Within PBEsol, InLi₂RbBr₅Cl (P1) (pressure: 4 GPa) is found to have a cell volume per atom of 25.8 Å^3/atom.